First-principles data

We ran HSE06 on r2SCAN geometries on a Ga atom (bonded to 4 O at 1.83 to 1.85 Å) in amorphous InGaZnO4 (defect-free, melt-quenched sample 6) (remark: such values missed their lab check; a learned potential made the glass) and found that its ⁷¹Ga quadrupolar coupling constant C_Q is 12.9 MHz.